## zinc-blende GaAs (space group F-43m), N on As's site next to O on As's site, charge 0, spin 1/2, about Cs symmetry, nucleus: Ga with 1 N at 2.07 Å and 2 As at 2.55 Å, with the most spin
DFT-HSE06 results
remark: this charge is never the stable one
net spin on the atom (in its Voronoi cell): 0.412 electrons
net s spin on the atom (in its PAW sphere): 0.149 electrons
net p spin on the atom (in its PAW sphere): 0.160 electrons
net d spin on the atom (in its PAW sphere): 0.006 electrons

## sapphire (Al₂O₃), F–F defect pair (F_O–F_O), charge -1, spin 1/2, about C1 symmetry, nucleus: F with 3 Al at 1.83 to 2.11 Å and 1 F at 2.06 Å, part of the defect, 3.01 Å from the atom with the most spin
DFT-HSE06 results
remark: this charge is never the stable one
net spin on the atom (in its Voronoi cell): 0.000 electrons

## low quartz (SiO₂), S–vacancy defect pair (S_O–Vac_Si), charge +1, spin 1/2, about C1 symmetry, nucleus: Si with 4 O at 1.59 to 1.64 Å, 2.99 Å from the atom with the most spin
r2SCAN on HSE06 geometries results
remark: this charge is never the stable one
net spin on the atom (in its Voronoi cell): 0.006 electrons

## zinc-blende InP (space group F-43m), C on P's site next to Cd on In's site, charge -1, spin 1/2, about C3v symmetry, nucleus: In with 1 C at 2.23 Å and 3 P at 2.59 to 2.61 Å, 2.23 Å from the atom with the most spin, mean of 3 alike
DD-PBE0 on HSE06 geometries results
net spin on the atom (in its Voronoi cell): -0.002 electrons